Calculated properties

Q: What does r2SCAN+rVV10 give for the band of the rock of GeH3 bonded to Ge (4 modes per cell) at the reacting site after the step Ge2H6(g) → GeH3* + GeH3* (at neighbouring atoms of two dimers in one row (bare Ge and bare Ge)) on otherwise H-terminated Si(001)-2×1 (2.4 nm² cell) (remark: not checked against measurements; this method's intensities are noisy on Si and Ge, and weak ones by twofold or more; the product may have lower forms)?
A: The infrared intensity per cell for polarization perpendicular to the surface is 2.8 km/mol.

Task: estimate the GGA-PBEsol result for the band of the antisymmetric C-H stretch of CH3 bonded to O (2 modes per cell) at the reacting site after the step O-H* + Hf(MeCp)2Me(OMe) → O-Hf(MeCp)2(OMe)* + CH4 on (101)-oriented alpha-cristobalite SiO2 with 4.9 Q3 Si-OH surface sites per nm² (1.6 nm² cell) (remark: not checked against measurements; the product may have lower forms).
Answer: infrared intensity per cell for polarization perpendicular to the surface 4.7 km/mol